First-principles data

rVV10 gives SnTiO3 (tin titanium oxide) (P21/m, #11) (+1.2% biaxial strain parallel to (010)) a calculated smallest direct gap of 2.319 eV. hybrid DFT (HSE06) gives the Rh-Pt-Sn compound RhPt2Sn (P4/mmm, #123) (remark: without LO-TO splitting) a highest zone-center phonon of 210 cm⁻¹. rSCAN predicts that BaSrAsI (R3m) (+0.8% biaxial strain in the (11-20) plane) has a calculated band gap of 1.7 eV. HSE12 predicts that ordered Y2In0.5Al0.5 (P-6m2, #187) has a calculated band gap of 0.0 eV.